First-principles data

Calculations on Cu2ScY (P4/mmm, no. 123) with r²SCAN yield a main component V_zz of the EFG tensor at Y of 2.38 ×10²¹ V/m², an EFG asymmetry parameter η at the Y site of 0.00, a main component V_zz of the EFG tensor at Sc of -0.77 ×10²¹ V/m², an EFG asymmetry parameter η at the Sc site of 0.00, a modulus of the scandium nuclear quadrupole coupling e²Qq/h of 4.10 MHz and a position of the highest-frequency peak in the scandium NQR spectrum of 0.879 MHz.